First-principles data

Crystal & Symmetry & Method & Result & observed \\
\hline
ZrCoAs & Pnma, No. 62 & LDA & calculated density 8.66 g/cc; N(E$_{F}$) 0.15 per eV per atom & - \\
RbRuO$_{3}$ & R$\bar{3}$, No. 148 & r2SCAN+rVV10 & calculated density 5.04 g/cc; energy relative to competing phases 27 meV atom⁻¹; cohesion energy 4.61 eV atom⁻¹ & - \\
TlNdTe$_{2}$ & R$\bar{3}$m, No. 166 & r2SCAN+rVV10 & calculated density 6.95 g/cc; energy relative to competing phases -31 meV atom⁻¹ & density 6.9 g/cm³ (α-NaFeO2 type, X-ray density) \\
CoFe$_{2}$Se$_{4}$ & C2/m, No. 12 & r2SCAN & calculated density 5.89 g/cc; cohesion energy 3.75 eV atom⁻¹; N(E$_{F}$) 0.24 per eV per atom & - \\
MgAl$_{2}$Se$_{4}$ & R$\bar{3}$m, No. 166 & r2SCAN & calculated density 3.79 g/cc; energy relative to competing phases 27 meV atom⁻¹; cohesion energy 3.86 eV atom⁻¹ & - \\
Ba$_{3}$Sb$_{2}$B$_{4}$Se$_{10}$ & C2, No. 5 & r2SCAN+rVV10 & calculated density 4.72 g/cc; cohesion energy 4.24 eV atom⁻¹ & - \\
Ba3Al5 & P63/mmc & r2SCAN & calculated density 3.87 g/cc; energy relative to competing phases 4 meV atom⁻¹; cohesion energy 3.30 eV atom⁻¹; N(E$_{F}$) 0.42 per eV per atom & - \\
Cs$_{2}$NaCeF$_{6}$ & R$\bar{3}$m, No. 166 & r2SCAN+U & calculated density 4.36 g/cc; energy relative to competing phases 36 meV atom⁻¹ & - \\
Mn$_{3}$Be & Pm$\bar{3}$n, No. 223 & r2SCAN & calculated density 6.02 g/cc; cohesion energy 3.31 eV atom⁻¹; N(E$_{F}$) 0.582 per eV per atom & - \\
Ti$_{2}$CoGa$_{8}$ & P4/mmm, No. 123 & r2SCAN & calculated density 7.13 g/cc; energy relative to competing phases 22 meV atom⁻¹; cohesion energy 3.67 eV atom⁻¹; N(E$_{F}$) 0.36 per eV per atom & - \\
Mn2Te3O8 & C2/c & r2SCAN+U & calculated density 4.99 g/cc; energy relative to competing phases -18 meV atom⁻¹ & - \\
SrSnN$_{2}$ & I$\bar{4}$2d, No. 122 & r2SCAN & calculated density 5.72 g/cc; energy relative to competing phases -32 meV atom⁻¹; cohesion energy 4.15 eV atom⁻¹ & - \\
CsCrF3 & I4/mcm & PBE & calculated density 4.38 g/cc; energy relative to competing phases 126 meV atom⁻¹; cohesion energy 4.14 eV atom⁻¹ & - \\
GeTc$_{2}$O$_{6}$ & P$\bar{3}$1m, No. 162 & r2SCAN & calculated density 6.80 g/cc; energy relative to competing phases 56 meV atom⁻¹; cohesion energy 5.38 eV atom⁻¹ & - \\
BaPd3Ga2 & P6/mmm & r2SCAN & calculated density 8.56 g/cc; energy relative to competing phases -69 meV atom⁻¹; cohesion energy 4.11 eV atom⁻¹; N(E$_{F}$) 0.22 per eV per atom & - \\
HgWO$_{4}$ (mercury tungstate) & C2/c, No. 15 & r2SCAN & calculated density 9.07 g/cc; energy relative to competing phases -29 meV atom⁻¹; cohesion energy 5.00 eV atom⁻¹ & density 9.212 g/cm³ (monoclinic) \\
LiScSi & F-43m & r2SCAN+rVV10 & calculated density 2.17 g/cc; energy relative to competing phases 176 meV atom⁻¹; cohesion energy 3.98 eV atom⁻¹ & - \\
MnBe$_{5}$ & P$\bar{3}$m1, No. 164 & r2SCAN & calculated density 3.21 g/cc; cohesion energy 3.78 eV atom⁻¹; N(E$_{F}$) 0.26 per eV per atom & - \\
NaEuHf$_{2}$O$_{6}$ & Cmmm, No. 65 & r2SCAN & calculated density 7.97 g/cc; energy relative to competing phases 95 meV atom⁻¹; cohesion energy 6.59 eV atom⁻¹; N(E$_{F}$) 0.28 per eV per atom & - \\
CsAg2I2Cl & P4/mmm & r2SCAN+rVV10 & calculated density 5.18 g/cc; energy relative to competing phases 100 meV atom⁻¹; cohesion energy 2.75 eV atom⁻¹ & - \\
Ag$_{4}$SO$_{4}$ & I$\bar{4}$2m, No. 121 & r2SCAN & calculated density 6.31 g/cc; cohesion energy 3.59 eV atom⁻¹; N(E$_{F}$) 0.02 per eV per atom & - \\
hexagonal barium vanadium sulfide & P6$_{3}$/mmc, No. 194 & r2SCAN & calculated density 4.21 g/cc; cohesion energy 4.75 eV atom⁻¹; N(E$_{F}$) 0.43 per eV per atom & density 4.28 g/cm³ (hexagonal, X-ray diffraction) \\
Pr$_{2}$AuSb$_{4}$ & P$\bar{4}$m2, No. 115 & PBEsol & calculated density 8.38 g/cc; N(E$_{F}$) 0.41 per eV per atom & - \\
Ba$_{2}$IrO$_{5}$ & P4/mmm, No. 123 & r2SCAN+rVV10 & calculated density 6.80 g/cc; cohesion energy 5.32 eV atom⁻¹ & - \\